DFT-LDA gives the (10-11) surface of Ru2IrO6 (P-3m1) (11.2 Å film) (remark: doubtful: it includes the strain energy of another functional's geometry) a surface energy of 1.4 J/m².

HSE12s gives a (110) slab of La5As4Bi (#139) (9.3 Å slab) (remark: doubtful: it includes the strain energy of another functional's geometry) a surface energy of 0.6 J/m².

HSE06 hybrid DFT predicts that a (100) slab of Ag3Br2Cl2 (#2) (7.8 Å slab) (remark: doubtful: it includes the strain energy of another functional's geometry) has a surface energy of 0.1 J/m².

DFT (PBEsol) predicts that a (110) slab of PdAuSn (#107) (12.5 Å slab) has a surface energy of 0.6 J/m².

PET-OMat-S (machine-learned potential) predicts that a (10-10) slab of YbFe2 (#194) (4.3 Å slab) has a surface energy of 1.3 J/m².

PET-MAD-S 1.6 (machine-learned potential) predicts that a (11-20) slab of Au3Ag2Sn3 (#193) (8.2 Å slab) (remark: doubtful: the cells may differ in a second way, such as a distortion that only some of them made, so their differences needn't come from the stated change) has a surface energy of 0.6 J/m².

r2SCAN meta-GGA predicts that a (100) slab of HgC4N2H4Br2 (#12) (11.9 Å slab) has a surface energy of 0.1 J/m².

DFT (PBEsol) predicts that a (10-10) slab of Ba2PdSn6 (#164) (11.9 Å slab) has a surface energy of 0.4 J/m².

DFT (PBEsol) predicts that the (001) surface of ScTe2 (Immm) (13.5 Å film) has a surface energy of 1.3 J/m².

DFT (PBEsol) gives a (100) slab of UPd2Ge2 (#139) (4.1 Å slab) (remark: not the ground state) a surface energy of 1.5 J/m².

HSE06 hybrid DFT predicts that a (110) slab of Ti2TaMo3 (#99) (8.9 Å slab) (remark: doubtful: it includes the strain energy of another functional's geometry) has a surface energy of 2.4 J/m².

DFT (PBEsol) predicts that a (001) slab of Sc5CN4 (#87) (9.0 Å slab) has a surface energy of 1.4 J/m².

MACE-MPA-0 (machine-learned potential) gives a (100) slab of Ta4Nb5 (#139) (4.9 Å slab) a surface energy of 2.5 J/m².

HSE06 hybrid DFT predicts that the (0001) surface of Ni3Ge2 (R-3m) (18.3 Å film) (remark: doubtful: it includes the strain energy of another functional's geometry) has a surface energy of 1.4 J/m².

DFT-LDA predicts that the (10-10) surface of NaGeSb (P63mc) (7.0 Å film) (remark: doubtful: it includes the strain energy of another functional's geometry) has a surface energy of 0.7 J/m².

DFT (PBEsol) predicts that a (110) slab of VAu3 (#129) (6.6 Å slab) has a surface energy of 1.4 J/m².

r2SCAN meta-GGA predicts that a (010) slab of ordered In0.5Ga0.5As (#26) (7.2 Å slab) has a surface energy of 0.6 J/m².

HSE06 hybrid DFT predicts that a (110) slab of TiRuRhZn (#99) (6.5 Å slab) (remark: doubtful: it includes the strain energy of another functional's geometry) has a surface energy of 2.3 J/m².

HSE06 hybrid DFT predicts that a (110) slab of Ti3MoRu2 (#123) (8.7 Å slab) (remark: doubtful: it includes the strain energy of another functional's geometry) has a surface energy of 2.8 J/m².

HSE06 hybrid DFT predicts that the (100) surface of Hf4MoGe3 (I4/mcm) (10.4 Å film) (remark: doubtful: it includes the strain energy of another functional's geometry) has a surface energy of 2.2 J/m².

MACE-MPA-0 (machine-learned potential) gives a (100) slab of Hf2Cu2Ga (#127) (13.0 Å slab) a surface energy of 1.7 J/m².

r2SCAN+SOC predicts that a (001) slab of Ca3Y (#129) (21.5 Å slab) (remark: doubtful: it includes the strain energy of another functional's geometry) has a surface energy of 0.5 J/m².

r2SCAN+rVV10+SOC predicts that a (100) slab of Ba2MgAsSb (#36) (4.7 Å slab) (remark: doubtful: it includes the strain energy of another functional's geometry) has a surface energy of 0.6 J/m².

DFT (PBEsol) predicts that a (110) slab of NiBi2 (#205) (6.9 Å slab) has a surface energy of 0.6 J/m².

PET-OMat-S (machine-learned potential) predicts that a (10-10) slab of Mg5In (#155) (6.3 Å slab) has a surface energy of 0.6 J/m².

r2SCAN meta-GGA gives a (110) slab of chalcopyrite silver gallium disulfide (#122) (4.0 Å slab) (remark: doubtful: it includes the strain energy of another functional's geometry) a surface energy of 0.4 J/m².

HISS predicts that the (100) surface of ScZr2Zn5 (I4/mmm) (8.9 Å film) (remark: doubtful: it includes the strain energy of another functional's geometry) has a surface energy of 1.6 J/m².

HSE06 hybrid DFT predicts that the (0001) surface of Y2Pd6B (R-3m) (9.3 Å film) (remark: doubtful: it includes the strain energy of another functional's geometry) has a surface energy of 1.3 J/m².

r2SCAN+D4 predicts that a (311) slab of ceria (ceric oxide) (9.8 Å slab) has a surface energy of 1.8 J/m². Experiment gives CeO2 (Fm-3m) a mean surface energy of 0.86 J/m² (surface enthalpy, hydrated surface, averaged over facets, calorimetry on nanoparticles).

r2SCAN meta-GGA predicts that a (11-20) slab of Hf2ZrNbN4 (#187) (4.6 Å slab) has a surface energy of 2.5 J/m².

MEAM (force field) predicts that a (010) slab of CrCo2 (#63) (12.8 Å slab) has a surface energy of 1.9 J/m².

r2SCAN meta-GGA gives a (100) slab of ZrPS (#129) (3.6 Å slab) a surface energy of 0.7 J/m².